Simulation summary

## magnesium vanadium oxide MgVO3 (Cmcm, #63), +1.6% biaxial strain in the (100) plane
DFT (PBEsol) results
largest spin moment on one atom: 0.695 μB
energy relative to the unstrained cell: 5.552 meV/atom
mean in-plane stress, positive in tension: 4.039 GPa

## intermetallic Rh5Au (P4/mmm, #123)
r2SCAN-L results
remark: doubtful: it includes the strain energy of another functional's geometry
formation energy: 0.09 eV per atom

## intermetallic Mg3Pt2Sn2 (R-3m, #166)
optB88-vdW results
remark: doubtful: it includes the strain energy of another functional's geometry
formation energy: -0.56 eV per atom

## BaPbMnZn2As2O2 (I4mm, #107)
MS-PBEl results
net magnetic moment: 0.54 μB per atom

## intermetallic NbFe4Co (F-43m, #216)
PET-OMat-S (machine-learned potential) results
longitudinal speed of sound in a polycrystal: 5.836 km/s
transverse speed of sound in a polycrystal: 3.116 km/s
elastic Debye temperature: 449.2 K

## tungsten silicide W3Si2 (P4/mbm, #127), +2% biaxial strain in the (001) plane
PET-OMat-S (machine-learned potential) results
volume: 14.8 Å³ per atom

## Mn4Se3S (P-43m)
DFT (r2SCAN) results
remark: not the ground state
volume: 25.1 Å³ per atom

## Fe5Al4Si (P4/mmm)
rev-vdW-DF2 results
remark: doubtful: it includes the strain energy of another functional's geometry
formation energy: -0.42 eV per atom